{"formula": "methylated amorphous SiO2 (a model of SiOCH), with 2.8 Si-CH3 and 1.4 OH per nm²", "case": "reaction O-H* + HfCp2Me2 → O-Hf(C5H5)2Me* + CH4 (HfCp2Me2 = bis(cyclopentadienyl)dimethylhafnium), 1.45 nm² cell, gas at 10 Pa", "xc": "transition-state theory on optB88-vdW//r2SCAN+rVV10", "remark": "not checked against measurements; one patch of a glass that a learned potential made; the slab may have a lower form", "Arrhenius activation energy of desorption of the gaseous product (250 °C) [eV]": 0.11, "log10 of the rate constant of desorption of the gaseous product in s⁻¹ (250 °C)": 11.4}